Ce-doped polar orthorhombic ZrO$_{2}$ (Pca2₁) with Ce on 12.5% of cation sites, stress-free, one quasi-random Zr28Ce4O64 cell, single domain, axis 1 the long one and 3 along the polarization as counted from fluorite by LDA (remark: not checked against measurements) => elastic stiffness C$_{44}$ 80 GPa, elastic stiffness C$_{55}$ 81 GPa, elastic stiffness C$_{66}$ 114 GPa
clean In$_{2}$O$_{3}$(111) surface of the bixbyite phase, reaction InCl3(PMe3)2* + 3 H* (on O) → In vacancy holding 3 H + InCl3(PMe3)2(g) at a top In atom (originally bonded to 5 O), 1.78 nm² cell by RPBE//r2SCAN+rVV10 (remark: not checked against measurements; a state may be metastable) => E$_{des}$(etch product) -0.31 eV